When ZrWCoSi2 [I-4m2, tetragonal] (+3% biaxial strain in the (110) plane) is calculated with HSE06 hybrid DFT, the calculated band gap is 0.00 eV.
We ran r2SCAN meta-GGA on Ti3Mn3IrRh2Sn3 [Imm2, orthorhombic] and found that its average volume per atom is 14.8 Å³ per atom.
We ran BLYP on Nb2Ru [Fmmm, orthorhombic] and found that its density of electronic states g(E) within roughly 0.4 eV on either side of the Fermi level is 0.946 states/eV per atom.
When InAl2As2Bi [P3m1, trigonal] (on the lattice of InAl2As2Sb) is calculated with r2SCAN meta-GGA, the wavenumber of the lowest-lying optical phonon at the Brillouin zone centre (negative if imaginary) is 34.24 1/cm.